Computed values

* CH<sub>3</sub>-functionalized a-SiO<sub>2</sub> with 4.1 Si-CH<sub>3</sub> sites per nm², surface C atom (bonded to 3 H, and to C of the adsorbate; 0.8 Å below the adsorbate-free surface's top heavy atom) beside reacted C2H4 (turned into C3H7 (with CH3 from the slab, on Si)), adsorbed at a surface density of 0.69 × 10¹⁴ per cm²: PBEsol ΔSCF on r²SCAN+rVV10 geometries (remark: its lab check passed, but had no case like this; one small patch, and a learned potential made the glass; other products may be lower) E<sub>B</sub>(C 1s) (adsorbate-free surface E<sub>vac</sub> = 0, calibrated to one experimental line) 289.49 eV